Calculated properties

PBE gives a neutral Cs vacancy in tetragonal CsSeO4 in I4_1/amd (periodic cell with 24 atoms) an average DOS within approximately ±0.4 eV of the Fermi level of 0.938 states/eV per atom.